[r2SCAN] interstitial N at the Si-terminated CoSi2(111)/Ta-terminated WC-type TaN(0001) coincidence interface, one impurity atom per 0.86 nm², near-coincidence match of 7:12 surface cells, in-plane rotation 10.9°, misfit accommodated by straining TaN -2.2% and -2.2% (remark: not checked against measurements; an idealized interface, with no sites tried inside the TaN; the conductor would break within itself first): E_seg,FS (interstitial site in bulk CoSi2, solute on the TaN fracture surface, negative if favourable) = -4.32 eV
[r2SCAN with HSE06 band edges] diamond cubic Si in Fd-3m, Ni on Si's site, with the pure elements as reservoirs (remark: not checked against measurements): formation energy ΔEf with the Fermi level at the center of the bandgap = 1.80 eV, thermodynamically stable charge state at EF = E_VBM + Eg/2 = 0.00 e
[DD-RSH-CAM] Si2ON2 in Cmc21, vanadium (V, which isn't a vacancy) on Si's site (remark: this method missed its lab check): highest thermodynamically stable charge state = 1 e
[HSE06] Te on Mo's site in free-standing monolayer 2H-MoTe2: q_max (stable charge states) = 1 e, smallest stable q (signed) = -1 e
[r2SCAN+rVV10] orthorhombic Pca21 ZrO2 in which Ce occupies 12.5% of the cation sites as a cluster of neighbouring dopants, Zr28Ce4O64 simulation cell under stress-free conditions, homogeneous 180° switching with the roles of the ferroelectric and spacer layers reversed: mean anion displacement between the two polarization states, relative to the cations = 0.511 angstrom, effective charge of an anion over its travel = -1.96 e
[LAK on r2SCAN geometries] amorphous InGaZnO4 (cooled at 270 K/ps), O atom (bonded to 3 In and 1 Ga at 1.89 to 2.38 Å), defect-free, quenched sample 6 (remark: such values missed their lab check; a learned potential made the glass): C_Q(¹⁷O) = -2.37 MHz
[transition-state theory on optB88-vdW//r2SCAN+rVV10] a-SiO2 slab with 4.1 surface OH per nm², reaction Mo(cht)(CO)3 → Mo(cht)(CO)2* + CO (Mo(cht)(CO)3 = tricarbonyl(cycloheptatriene)molybdenum) at a full inhibitor layer of acetic acid (bound by AcOH + OH* → C2H3O2* + H2O; 3.4 per nm²), less one molecule per cell,, cell footprint 1.45 nm², gas pressure set to 10 Pa (remark: not checked against measurements; from a constrained structure, not a true saddle; one patch of a glass that a learned potential made; the slab has a lower form; with estimated vibrations): log10 of the rate constant from the adsorbed state in s⁻¹ at 250 °C = -8.2
[r2SCAN-D4//ωB97X-D3(BJ)] gas-phase dissociative electron attachment e⁻ + Si(vinyl)F3 → SiF3⁻ + C2H3 (remark: not checked against measurements): thermochemical reaction threshold ΔE(0 K) = 2.13 eV
[DD-PBE0 on HSE06 geometries] ZnO (zinc oxide), Pt_Zn center, charge +2, spin 1, about C3v symmetry, nucleus: Zn with 4 O at 1.92 to 2.07 Å, 3.04 Å from the atom with the most spin, mean of 3 alike (remark: the ground state is unsure; the isotropic part lacks core polarization): ⁶⁷Zn Fermi contact parameter a = -2.43 MHz, ⁶⁷Zn anisotropic hyperfine constant b (A∥ = a + 2b) = 0.07 MHz
[HSE06] Ca/Nb co-substituted Pca2₁ ZrO2 (Ca on 3.12% of cation sites, Nb on 6.25% of cation sites), zero pressure, one Zr29Nb2CaO64 SQS (remark: not checked against measurements): calculated Eg (counting any defect levels) = 4.77 eV
[rev-vdW-DF2] reaction MoO(Cp)* → MoO* + (Cp)* on Mo(321) (remark: this method puts whole depositions too far uphill): reaction energy for separately adsorbed reactants and products = -0.37 eV
[transition-state theory on HSE06-D3(BJ)//r2SCAN+rVV10] a-Ta2O5 slab with 4.7 surface OH per nm², MoCl5 adsorbed on a full inhibitor layer of butanethiol (bound by BuSH + OH* → C4H9S* + H2O; 3.1 per nm²), 1.27 nm² supercell (remark: not checked against measurements; one patch of a glass that a learned potential made; other bonds change too; the slab has a lower form; with estimated vibrations): Arrhenius desorption activation energy of the intact molecule at 400 °C = 1.35 eV, common logarithm of k_des in s⁻¹ for the molecularly adsorbed species leaving intact at 250 °C = 3.9, common logarithm of k_des in s⁻¹ for the molecularly adsorbed species leaving intact at 400 °C = 6.8, common logarithm of k_des in s⁻¹ for the molecularly adsorbed species leaving intact at 550 °C = 8.6
[PBE0-D3(BJ)/SMD//B3LYP-D4] aqueous-phase scission of the Si-O linkage by H3PO4 in the Si(CH3)3-OH cluster representing a low-κ SiCOH dielectric, reactants plus 3 explicit H2O, etchant conc. 1 M, direct non-adduct route (remark: this method missed its lab check; a structure keeps a stray imaginary mode): Gibbs energy of the transition state relative to the separated reactants (Si-O forms and Si-O breaks, 25 °C) = 92.9 kJ/mol
[r2SCAN] zinc-blende GaAs in F-43m, interstitial Mn (remark: a lower state may be missing): number of unpaired electrons in the +2 charge state = 5, number of unpaired electrons in the +1 charge state = 4, μ_Mn in the PAW sphere at defect charge state q = +2 = 4.09 μB, μ_Mn in the PAW sphere at defect charge state q = +1 = 3.65 μB
[rev-vdW-DF2//r2SCAN+rVV10] clean W(110), SiH3(NSi2H6) adsorbed on a full inhibitor layer of aniline (bound by aniline → C6H6N* + ½ H2; 2.0 per nm²), less one molecule per cell,, 1.48 nm² supercell (remark: not checked against measurements): adsorption energy for molecular (undissociated) adsorption, negative if favorable = -5.47 eV
[transition-state theory on r2SCAN-D4//PBE0-D3(BJ)] gas-phase reaction SbH2(NMe2) → SbH3 + MeN=CH2 (remark: not checked against measurements): log10(k∞/s⁻¹) at 200 °C = -16.7, log10(k∞/s⁻¹) at 300 °C = -11.4, log10(k∞/s⁻¹) at 400 °C = -7.7